Task: estimate the HSE06 ΔSCF on r²SCAN geometries result for H at an interstitial site in cubic scandium sesquioxide (charge +1, atom: Sc with 6 O at 2.01 to 2.43 Å, 3.4 Å from the defect) (remark: such values missed their lab check, which had only other elements).
Answer: core-level Sc 2p binding-energy shift (relative to the same site in the perfect crystal) 0.49 eV and core-level Sc 2p binding-energy shift (relative to the mean over Sc's sites in the perfect crystal) 0.46 eV